r2SCAN+rVV10 with HSE06 band edges predicts that Pbcn V2C(111) on P2/c LuTaO4(11-1) (remark: this method failed a lab check: a barrier's change between two metals on one substrate) has an electron Schottky barrier of 1.22 eV and a hole Schottky barrier of 4.49 eV.
r2SCAN+rVV10 predicts that Pbcn AlTaO4 (010) with a Cmc21 Si2N2O (010) overlayer has an ideal work of separation of 2.90 J/m^2, a minimum distance across the interface d_min of 1.72 Å and a dipole potential step across the interface of 1.67 eV.
DFT-r2SCAN predicts that the YRh/ZnO (000-1) interface has an interfacial energy of -3.05 J/m^2.
a dielectric-dependent hybrid + spin-orbit coupling gives the NaTa0.5Sb0.5O3–LaAl0.5Sc0.5O3 heterointerface, (001) orientation, at the in-plane lattice constant of LaAl0.5Sc0.5O3 (remark: this method failed a lab check: barrier for electrons) a CBO (LaAl0.5Sc0.5O3 relative to NaTa0.5Sb0.5O3) of 1.715 eV.
r2SCAN+rVV10 with HSE06 band edges gives P42/mnm FeGa3 (001) on I4/mmm Ba3In2O6 (001) a VBO (FeGa3 relative to Ba3In2O6) of 1.50 eV and a CBO (FeGa3 relative to Ba3In2O6) of 0.30 eV.
r2SCAN+rVV10 gives I4/mmm Nd2O2Te (103) with a Pnma BiCuS2 (001) overlayer an ideal work of separation of 0.62 J/m^2, a minimum distance across the interface d_min of 2.06 Å and a dipole potential step across the interface of 0.68 eV.
r2SCAN+rVV10 with HSE06 band edges gives Cmce Bi2TeO6 (010) on P42/nmc ZrO2 (100) a VBO (Bi2TeO6 relative to ZrO2) of 0.83 eV and a CBO (Bi2TeO6 relative to ZrO2) of -1.90 eV.
r2SCAN+rVV10 predicts that Fm-3m SrTe (100) with an Immm V3B4 (001) overlayer has a minimum distance across the interface d_min of 2.89 Å and a dipole potential step across the interface of 1.30 eV.
r2SCAN+rVV10 gives Na (110)/Mo2C (110) an ideal work of separation of 1.43 J/m^2, an adhesion work (no more than twice the surface energy of the metal) of 0.53 J/m^2, a Young contact angle θ_Y of 0 degrees and a metal–substrate distance of 1.95 Å.
r2SCAN+rVV10 with HSE06 band edges predicts that Cmcm BaPdS2 (110) on Pmn21 AgCd2GaS4 (110) has a VBO (BaPdS2 relative to AgCd2GaS4) of 1.14 eV and a CBO (BaPdS2 relative to AgCd2GaS4) of 0.12 eV.
a dielectric-dependent hybrid + spin-orbit coupling predicts that the La0.5Y0.5Ga0.25Sc0.75O3–LaScO3 heterointerface, (001) orientation, at the in-plane lattice constant of La0.5Y0.5Ga0.25Sc0.75O3 has a VBO (La0.5Y0.5Ga0.25Sc0.75O3 relative to LaScO3) of -0.046 eV, a theoretical bandgap of La0.5Y0.5Ga0.25Sc0.75O3 of 6.503 eV and a theoretical bandgap of LaScO3 of 6.209 eV.
HSE06 + spin-orbit coupling gives the In0.1875Al0.8125As0.1875Sb0.8125–InAs heterointerface, (001) orientation, at the in-plane lattice constant of InAs a CBO (InAs relative to In0.1875Al0.8125As0.1875Sb0.8125) of -1.364 eV, a VBO (In0.1875Al0.8125As0.1875Sb0.8125 relative to InAs) of 0.239 eV, a theoretical bandgap of In0.1875Al0.8125As0.1875Sb0.8125 of 1.424 eV and a theoretical bandgap of InAs of 0.300 eV.
DFT-HSE06 predicts that Fm-3m MgO (100) on 6H SiC (10-10) (remark: this method missed its lab check) has a VBO (MgO relative to SiC) of -1.18 eV and a CBO (MgO relative to SiC) of 2.60 eV.
DFT-r2SCAN gives the MoNi3/AlN (000-1) interface an interfacial energy of 2.68 J/m^2.
DFT-HSE06 gives substitutional Si on the Al, Ga or In site at the In0.5Al0.5As/In0.5Ga0.5As(001) heterointerface (1.44×10¹⁴ atoms/cm²) a ΔE (substituting for In in bulk In0.5Ga0.5As, relative to the main interface site) of -0.02 eV, a ΔE vs. main interface site (In site, In0.5Ga0.5As atomic layer 4) of 0.00 eV, an energy at the In site in the second atomic layer of In0.5Ga0.5As relative to the main interface site of 0.01 eV and a ΔE (substituting for In in bulk In0.5Al0.5As, relative to the main interface site) of 0.20 eV.
r2SCAN+rVV10 with HSE06 band edges predicts that I-43m Li3NbO4(110) on Pnma CaZrO3(001) has a VBO (Li3NbO4 relative to CaZrO3) of -0.80 eV and a CBO (Li3NbO4 relative to CaZrO3) of -0.95 eV.